Calculated properties

DFT-LDA predicts that Pca2₁ Hf0.5Zr0.5O2 with 6.25% Dy on cation sites, compensated by vacancies on 1.56% of O sites (stress-free, one quasi-random Hf15Zr15Dy2O63 cell) (remark: not checked against measurements) has a mean optical permittivity of 5.26.
r2SCAN+rVV10 predicts that monoclinic (P21/c) Hf0.5Zr0.5O2 with Be on 6.25% of the cation sites and compensating vacancies on 3.12% of the O sites (stress-free, one quasi-random Hf15Zr15Be2O62 cell) (remark: not checked against measurements) has a mean optical permittivity of 4.55.
GGA-PBEsol predicts that ZrO2 in the tetragonal P42/nmc phase with 37.5% cerium substitution on the cation sublattice (stress-free, one quasi-random Zr20Ce12O64 cell) (remark: not checked against measurements) has a mean optical permittivity of 6.50.
DFT-LDA predicts that polar orthorhombic (Pca21) HfO2 with Ga on 12.5% of the cation sites and Nb on 12.5% of the cation sites (stress-free, one quasi-random Hf24Ga4Nb4O64 cell) (remark: not checked against measurements) has a mean optical permittivity of 5.38.
GGA-PBEsol predicts that tetragonal (P42/nmc) ZrO2 with Ti on 6.25% of the cation sites (clamped to the polar phase's (111) plane at -3% biaxial strain, in its own lowest orientation, one quasi-random Zr30Ti2O64 cell) (remark: not checked against measurements; the tetragonal cell is distorted, and is tetragonal only on average) has a mean optical permittivity of 5.46.
r2SCAN+rVV10 predicts that (La,Si):Hf0.5Zr0.5O2, tetragonal P42/nmc, 6.25% La plus 3.12% Si cation-site substitution with compensating vacancies on 1.56% of O sites (stress-free, one quasi-random Zr15Hf14La2SiO63 cell) (remark: not checked against measurements; the tetragonal cell is distorted, and is tetragonal only on average) has a mean optical permittivity of 4.84.
r²SCAN gives tetragonal (P42/nmc) ZrO2 with Ni on 3.12% of the cation sites and compensating vacancies on 1.56% of the O sites (stress-free, one quasi-random Zr31NiO63 cell) (remark: not checked against measurements) a mean optical permittivity of 5.07.
GGA-PBEsol gives t-phase Hf0.5Zr0.5O2 (P42/nmc) with 3.12% Sr (cation-site basis) and 1.56% compensating O vacancies (O-site basis) (clamped to the polar phase's (111) plane at -1% biaxial strain, in its own lowest orientation, one quasi-random Zr16Hf15SrO63 cell) (remark: not checked against measurements; the tetragonal cell is distorted, and is tetragonal only on average) a mean optical permittivity of 5.30.
HSE gives Sc+P co-substituted Hf0.5Zr0.5O2 with the tetragonal P42/nmc structure (cation-site fractions: 3.12% Sc, 3.12% P) (stress-free, one quasi-random Hf15Zr15ScPO64 cell) (remark: not checked against measurements) a mean optical permittivity of 4.53.
HSE gives (Gd,Ge):Hf0.5Zr0.5O2, tetragonal P42/nmc, 12.5% Gd plus 6.25% Ge cation-site substitution with compensating vacancies on 3.12% of O sites (stress-free, one quasi-random Hf13Zr13Gd4Ge2O62 cell) (remark: not checked against measurements; the tetragonal cell is distorted, and is tetragonal only on average) a mean optical permittivity of 4.42.
r2SCAN+rVV10 gives P21/c Hf0.5Zr0.5O2 with 6.25% of the cations replaced by Al and 3.12% by W (stress-free, one quasi-random Zr15Hf14Al2WO64 cell) (remark: not checked against measurements) a mean optical permittivity of 4.73.
r2SCAN+rVV10 predicts that Ni-substituted m-phase HfO2 (P21/c) with a Ni cation fraction of 9.38% and a compensating O-vacancy fraction of 4.69% (stress-free, one quasi-random Hf29Ni3O61 cell) (remark: not checked against measurements; an electronic state is unsure) has a mean optical permittivity of 4.52.
HSE predicts that La-substituted m-phase Hf0.75Zr0.25O2 (P21/c) with a La cation fraction of 6.25% and a compensating O-vacancy fraction of 1.56% (stress-free, one quasi-random Hf23Zr7La2O63 cell) (remark: not checked against measurements) has a mean optical permittivity of 4.30.
r²SCAN predicts that Ca-substituted m-phase Hf0.5Zr0.5O2 (P21/c) with a Ca cation fraction of 6.25% and a compensating O-vacancy fraction of 3.12% (stress-free, one quasi-random Hf15Zr15Ca2O62 cell) (remark: not checked against measurements) has a mean optical permittivity of 4.57.
GGA-PBEsol gives polar orthorhombic (Pca21) HfO2 with La on 12.5% of the cation sites and W on 6.25% of the cation sites (stress-free, one quasi-random Hf26La4W2O64 cell) (remark: not checked against measurements) a mean optical permittivity of 5.24.
GGA-PBEsol predicts that P21/c ZrO2 co-doped with 6.25% Y and 3.12% Ti on the cation sublattice, charge-compensated by vacancies on 1.56% of O sites (stress-free, one quasi-random Zr29Y2TiO63 cell) (remark: not checked against measurements) has a mean optical permittivity of 5.24.
DFT-LDA gives HfO2 in the tetragonal P42/nmc phase with 25% zirconium substitution on the cation sublattice (stress-free, one quasi-random Hf24Zr8O64 cell) (remark: not checked against measurements) a mean optical permittivity of 5.32.
GGA-PBEsol gives P21/c HfO2 co-doped with 12.5% La and 6.25% Ti on the cation sublattice, charge-compensated by vacancies on 3.12% of O sites (stress-free, one quasi-random Hf26La4Ti2O62 cell) (remark: not checked against measurements) a mean optical permittivity of 5.04.
HSE predicts that HfO2 in the tetragonal P42/nmc phase with 6.25% tin substitution on the cation sublattice (stress-free, one quasi-random Hf30Sn2O64 cell) (remark: not checked against measurements; the tetragonal cell is distorted, and is tetragonal only on average) has a mean optical permittivity of 4.39.
r2SCAN+rVV10 predicts that Pca2₁ ZrO2 with 9.38% Ca on cation sites, compensated by vacancies on 4.69% of O sites (stress-free, one quasi-random Zr29Ca3O61 cell) (remark: not checked against measurements; the polar phase is strongly distorted) has a mean optical permittivity of 4.83.
DFT-LDA predicts that tetragonal (P42/nmc) ZrO2 with Li on 6.25% of the cation sites and compensating vacancies on 4.69% of the O sites (stress-free, one quasi-random Zr30Li2O61 cell) (remark: not checked against measurements; the tetragonal cell is distorted, and is tetragonal only on average) has a mean optical permittivity of 5.31.
GGA-PBEsol predicts that t-phase ZrO2 (P42/nmc) with 3.12% Sr (cation-site basis) and 1.56% compensating O vacancies (O-site basis) (clamped to the polar phase's (111) plane at 0% biaxial strain, in its own lowest orientation, one quasi-random Zr31SrO63 cell) (remark: not checked against measurements) has a mean optical permittivity of 5.50.
DFT-LDA gives a tetragonal (P42/nmc) ZrO2 supercell with 12.5 Y atoms per 100 cation sites and 3.12 compensating vacancies per 100 O sites, with the dopants filling consecutive cation planes stacked along [001] of the polar phase (stress-free, Zr28Y4O62 cell) (remark: the cell is held, and may deform if free) a mean optical permittivity of 5.37.
DFT-LDA gives t-phase Hf0.5Zr0.5O2 (P42/nmc) with 3.12% Ca (cation-site basis) and 1.56% compensating O vacancies (O-site basis) (clamped to the polar phase's (001) plane at -2% biaxial strain, in its own lowest orientation, one quasi-random Zr16Hf15CaO63 cell) (remark: not checked against measurements) a mean optical permittivity of 5.35.